DFT results

HSE06 gives indium monoantimonide (space group R3m, no. 160) (on the lattice of BiSb) a mean density of states in a window of roughly ±0.2 eV centred on EF of 0.596 states/eV per atom and a Fermi-surface average of vF of 10.22 10⁵ m/s.
RPA@r²SCAN predicts that calcium fluorotitanate (space group R-3, no. 148) (remark: doubtful: it includes the strain energy of another functional's geometry) has an E_f of -3.74 eV atom⁻¹.
PET-OMat-S (machine-learned potential) gives MnGdSi (space group P4/nmm, no. 129) (+0.5% biaxial strain in the (100) plane) a strain energy of 0.352 meV per atom and a mean in-plane stress σ∥ (positive = tensile) of 0.581 GPa.
PBEsol gives Hf5N4 (space group I4/m, no. 87) (-1.2% biaxial strain in the (110) plane) a strain energy of 5.740 meV per atom and a mean in-plane stress σ∥ (positive = tensile) of -6.169 GPa.